First-principles data

monoclinic hafnium(IV) oxide (space group P2₁/c, no. 14), nitrogen–niobium defect pair (N_O–Nb_Hf), charge +1, spin 1/2, on the O site with 3 Hf at a mean 2.08 Å, about C1 symmetry, nucleus: Nb with 6 O at 1.92 to 2.20 Å and 1 N at 2.01 Å, part of the defect, 2.01 Å from the atom with the most spin; r²SCAN on HSE06 geometries (remark: transition-metal guests' couplings missed their lab check; this charge is never the stable one; in a test radical the isotropic part was over 25% off the all-electron value); isotropic hyperfine parameter a(⁹³Nb): -51.6 MHz; anisotropic hyperfine constant b of ⁹³Nb (A∥ = a + 2b): -2.73 MHz